Simulation summary

Cu13Al2SnS16 [No. 8] by r2SCAN meta-GGA => modulus of elasticity in shear 26 GPa, E-modulus 71 GPa
Mn3Co2 [No. 139] by r2SCAN meta-GGA => highest magnetic moment on any atom 3.31 Bohr magnetons, μ_0M_s 0.00 T, Fermi-level spin polarization magnitude 0.00 %, magnetic energy difference ΔE = E_other − EFM (lowest-energy other order) -109 meV per magnetic atom
Y5Ir2Bi [No. 140], compare: mixture by PBEsol against the same mixture relaxed again => PBEsol energy relative to the mixture of competing phases 22 meV per atom
PtSn3Se4S4 [No. 164] by r²SCAN+rVV10 => modulus of elasticity in shear 24 GPa, E-modulus 59 GPa
ScZrP2 [P4/mmm], (110) surface by r2SCAN meta-GGA => surface formation energy 0.81 J/m²
(110)-oriented Al4SnSb2Se surface [No. 121] by r2SCAN meta-GGA => surface formation energy 0.62 J/m²
(110)-oriented Ca3Sc4O8 surface [No. 212] by r2SCAN meta-GGA => surface formation energy 1.17 J/m²
Cu5Co3GaAlO10 [R3m] by r²SCAN+U => incompressibility 191 GPa
YAgZnTe3 [No. 160] by r2SCAN meta-GGA => calculated energy band gap 1.27 eV
Hf3B2N2 [No. 166] by r2SCAN meta-GGA => ΔEf -1.53 eV per atom
MnFe2Co3 [No. 164] by DFT (PBEsol) => phonon contribution to the resistivity at T = 300 K along the best-conducting axis 3.57 uOhm cm, average phonon-limited current spin polarization 75 %, abs(mean current spin polarization), e–ph scattering only 75 %, phonon-limited current spin polarization P, maximized over direction 82 %
NaFePtO4 [No. 14] by r²SCAN+U => thermal-conductivity-weighted median phonon mean free path Λ50 at 300 K (Boltzmann transport, r2SCAN with Hubbard U) 57.2 nm, four-phonon contribution to the total scattering rate of heat-carrying phonons at 300 K (BTE, r2SCAN+U) 5.8 %
Ca4SnTe5 [No. 129] by HSE06 hybrid DFT => calculated minimum direct band gap 0.92 eV, calculated SOC-corrected band gap 0.77 eV
AgNbMo2Te6 [No. 193] by HSE06 hybrid DFT => calculated minimum direct band gap 0.94 eV
Sr2Pb [Pnma] by r2SCAN meta-GGA => calculated energy band gap 0.39 eV
NiSnSe [No. 198] by r²SCAN+rVV10 => volume per atom 18.3 Å^3/atom
(011)-oriented Mg6Be24Se25S5 surface [No. 6] by r²SCAN+rVV10 => surface formation energy 0.75 J/m²
LaSi2 [No. 191] by r2SCAN meta-GGA => total density of states (TDOS) at EF 0.723 per eV per atom
CuPdO2 [Pmna], temperature: 300 by Boltzmann equation in PET-OMat, on a structure that the potential relaxed and DFT didn't (remark: without scattering by spins) => mean LTC at 300 K (phonon Boltzmann equation, machine-learned force field) 35.04 W/m-K, lattice contribution to the thermal conductivity at 300 K, maximum over all directions (Boltzmann transport, machine-learnt potential) 38.90 W/m-K, MLIP-BTE phonon thermal conductivity at 300 K, minimised over all directions 30.23 W/m-K, κL,max/κL,min at 300 K (MLIP, BTE) 1.29, average isotopically pure lattice thermal conductivity at 300 K (BTE, machine-learning potential) 36.58 W/m-K, lattice thermal conductivity along the a axis at 300 K from the Boltzmann transport equation with a machine learning interatomic potential 38.90 W/m-K
NaReO4 [I41/a] by HSEsol => calculated minimum direct band gap 5.30 eV, calculated density 5.53 g/cm^3, signed distance to the hull of all other phases (positive above) -181 meV per atom [experimental value: density 5.39 g/cm³]
NiCoO2 [No. 166] by r²SCAN+U => calculated energy band gap 2.67 eV
TaAsO5 [No. 2], temperature: 300, mass of: As, mass: 121.8 by Boltzmann equation in PET-MAD, on a structure that the potential relaxed and DFT didn't, with As's mass set to 121.8 => mean phonon thermal conductivity at 300 K from ML-potential Boltzmann transport with mass substitution on one element 14.66 W/m-K, lattice thermal conductivity along the most conductive direction at 300 K from the Boltzmann transport equation (machine-learned potential, atomic mass of one element changed) 19.25 W/m-K, lowest directional κL at 300 K from the phonon Boltzmann transport equation using a machine-learning interatomic potential, with one element's mass modified 11.02 W/m-K, κL,max/κL,min at 300 K with the mass of one element altered (MLIP, BTE) 1.75, average isotopically pure lattice thermal conductivity at 300 K (BTE, machine-learning potential, atomic mass of one element changed) 14.67 W/m-K, mean relative phonon linewidth at 300 K (BTE, machine-learning potential, one element's mass changed) 1.00 %
Sc2Ti3O9 [No. 9] by r2SCAN meta-GGA => modulus of elasticity in shear 84 GPa, E-modulus 221 GPa
LaSiO [No. 166] by r2SCAN meta-GGA => volume per atom 20.2 Å^3/atom